Computed values

LiAg₄F₅ (001) in I4 by r²SCAN+rVV10 -> surface energy per unit area 0.55 J/m^2
Cd2Ge2AsP3 in C2, (101) surface by DFT-r2SCAN -> surface energy per unit area 0.70 J/m^2
Zr₂Fe₃Si (112̄2) in P6₃/mmc by DFT-r2SCAN -> surface energy per unit area 2.32 J/m^2
SrAl₂As₂O₇ (101̄1) in R32 by DFT-r2SCAN (remark: may be polar) -> surface energy per unit area 1.33 J/m^2
Ta₆Mo₅Mn (001) in Immm by DFT-r2SCAN -> surface energy per unit area 2.77 J/m^2
RbCaPO4 in P21/m, (001) surface by DFT-r2SCAN -> surface energy per unit area 0.23 J/m^2
CoGa₄Al (211) in I4/mcm, non-spin-polarized by DFT-r2SCAN -> surface energy per unit area 1.06 J/m^2
Ca₂Sb (112) in I4/mmm by r²SCAN+rVV10 -> surface energy per unit area 0.78 J/m^2
CuFeO₃ (112̄3) in R3̄ by DFT-r2SCAN -> surface energy per unit area 1.08 J/m^2
BaCr₂As₂ (001) in I4/mmm by DFT-PBEsol -> surface energy per unit area 0.74 J/m^2
GdGaSn₂ (110) in P4/mmm by DFT-r2SCAN -> surface energy per unit area 0.74 J/m^2
Th2Mn2Co15 in R-3m, (11-20) surface by DFT-r2SCAN -> surface energy per unit area 2.08 J/m^2
AgBi₅Nb₄O₁₈ (150) in Cm by r²SCAN+rVV10 -> surface energy per unit area 1.12 J/m^2
Er₃Co₂Ga₄ (0001) in P6̄ by DFT-r2SCAN -> surface energy per unit area 1.46 J/m^2
ScWTc₂ (221) in Fm3̄m by DFT-r2SCAN -> surface energy per unit area 2.76 J/m^2
Li₂SnS₃ (133̄) in C2/c by DFT-r2SCAN -> surface energy per unit area 0.38 J/m^2